Task: estimate the r²SCAN+rVV10 result for the Mössbauer hyperfine parameters of 119Sn in orthorhombic SnSb$_2$Te$_4$ (Cmcm, #63).
Answer: Sn isomer shift relative to CaSnO$_3$ or SnO$_2$ 3.43 mm/s, Sn Mössbauer ΔE$_Q$ -1.62 mm/s, V$_{zz}$(Sn) 19.4 ×10²¹ V/m² and Sn quadrupolar asymmetry parameter η$_Q$ 0.24